monoclinic SnPbSr<sub>2</sub>Se<sub>4</sub> (P2/m, monoclinic) by r²SCAN+rVV10 -> 4p-projected electron count per Se site in the occupied bands 5.0, centre of gravity of the occupied Se 4p states with respect to the top of the valence band -2.17 eV
triclinic C<sub>14</sub>H<sub>10</sub>O<sub>10</sub> (P-1, triclinic) by r²SCAN+rVV10 -> average Bader charge of C 0.48 e, average Bader charge of H 0.54 e, average Bader charge of O -1.21 e
trigonal CdHg<sub>4</sub>S<sub>5</sub> (P3m1, trigonal) by HSE06 with spin–orbit coupling -> hole density-of-states effective mass 1.1 m₀, effective density of states at the valence band edge at 300 K 2.8e+19 per cm³
CaMnCl6 (C2) by hybrid DFT (HSE06) -> calculated E<sub>g</sub>^dir 2.22 eV
tetragonal PdCu<sub>2</sub>Ge (I-4m2, tetragonal) by DFT (r2SCAN) -> ε″ (interband, 3 eV) 9.7, ε″ (interband, 5 eV) 8.1
tetragonal Al<sub>3</sub>SrGe (I4mm, tetragonal) by DFT (r2SCAN) -> Ge NQCC (absolute value) 7.57 MHz, max. NQR freq. (Ge) 1.26 MHz
orthorhombic CuGe<sub>2</sub>SiAs<sub>4</sub> (Fmm2, orthorhombic) by DFT (r2SCAN) -> real dielectric function ε<sub>1</sub>(633 nm) 12, absorptive part ε<sub>2</sub> of the complex permittivity for 633 nm light 9.8
orthorhombic AcO<sub>2</sub>H<sub>2</sub>Cl (Pnma, orthorhombic) by DFT (r2SCAN) -> valence-band separation E<sub>v1</sub> − E<sub>v2</sub> 0.02 eV
orthorhombic Mo<sub>2</sub>VTaB<sub>4</sub> (Amm2, orthorhombic) by DFT (r2SCAN) -> 450 nm reflectance 47 %, 550 nm reflectance 51 %, 633 nm reflectance 55 %, 650 nm reflectance 55 %
orthorhombic Ag<sub>3</sub>SF<sub>2</sub> (Immm, orthorhombic) by DFT (r2SCAN) -> shortest Ag–F distance 2.32 angstrom, shortest Ag–S distance 2.50 angstrom
Ce2HS2F (P-6m2) by DFT (r2SCAN) -> effective density of states at the valence band edge at 300 K 1.4e+21 per cm³, energy separation to the next valence band of the same spin 0.33 eV, separation of the valence-band edges of the two spin channels 1.88 eV
La3MgC (C2/m) by DFT (r2SCAN) -> ΔE<sub>f</sub> -0.1 eV atom⁻¹
monoclinic Ni<sub>4</sub>Sc<sub>3</sub>As<sub>4</sub> (Pm, monoclinic) by DFT (r2SCAN) -> 3d-projected electron count per Sc site in the occupied bands 1.9, scandium 3d band centre (filled states only, Fermi level at zero) -2.48 eV, 3d-projected electron count per Ni site in the occupied bands 8.9, nickel 3d band centre (filled states only, Fermi level at zero) -1.99 eV, 4s-projected electron count per As site in the occupied bands 1.6, arsenic 4s band centre (filled states only, Fermi level at zero) -11.81 eV
monoclinic ErI<sub>3</sub> (C2/m, monoclinic) by hybrid DFT (HSE06) (remark: 4f levels left out) -> calculated E<sub>g</sub>^dir 3.60 eV, calculated band gap including spin-orbit coupling 3.28 eV, calculated min. direct gap (incl. SOC) 3.46 eV
tetragonal PdCrLa<sub>2</sub>As<sub>2</sub>O<sub>2</sub> (P-4m2, tetragonal) by r²SCAN with spin–orbit coupling -> magnetocrystalline anisotropy coefficient 0.62 MJ/m³, magnetic anisotropy energy (MAE) 0.58 meV per magnetic atom
tetragonal RhV<sub>2</sub>Nb (P4<sub>2</sub>/mmc, tetragonal) by DFT (r2SCAN) -> real dielectric function ε<sub>1</sub>(633 nm) -11, absorptive part ε<sub>2</sub> of the complex permittivity for 633 nm light 44